Computed values

- the reaction CHCHCHCHCHCH* → CHCHCHCH* + C2H2* on Mo(110): harmonic transition-state theory on optB88-vdW//rev-vdW-DF2 (remark: the same calculation in rev-vdW-DF2 missed its lab check on barriers) log10 of the forward rate constant in s⁻¹ (200 °C) 8.0, log10 of the forward rate constant in s⁻¹ (300 °C) 8.9, log10 of the forward rate constant in s⁻¹ (400 °C) 9.6, log10 of the backward rate constant in s⁻¹ (300 °C, per site at unit coverages) -0.9
- the reaction cyclo[CCHCHCHCH]* → CHCHCHCHC* on Ru(0001): harmonic transition-state theory on optB88-vdW//rev-vdW-DF2 (remark: the same calculation in rev-vdW-DF2 missed its lab check on barriers) log10 of the forward rate constant in s⁻¹ (200 °C) 6.6, log10 of the forward rate constant in s⁻¹ (300 °C) 7.7, log10 of the forward rate constant in s⁻¹ (400 °C) 8.5, log10 of the backward rate constant in s⁻¹ (300 °C) 0.4